Simulation summary

Cs2Ba3Bi4 [Pnma] by r2SCAN meta-GGA => electronic part of the relative permittivity at the r²SCAN level 9.00